DFT results

Ca4ZnS5 (space group R-3m), on the lattice of Ca4ZnSe5 by mBJ → calculated band gap 3.57 eV